DFT results

Q: What does r2SCAN+rVV10 give for C18H10Cl2N2 (space group P21/c)?
A: The electron effective mass mn* (density of states) is 9.2 m_0, the Nc at 300 K is 7e+20 cm⁻³, the energy distance from the lowest conduction band to the next is 0.00 eV, the hole effective mass is 7.4 m_0, the hole DOS mass mdh is 5.1 m_0 and the Nv at 300 K is 2.9e+20 cm⁻³.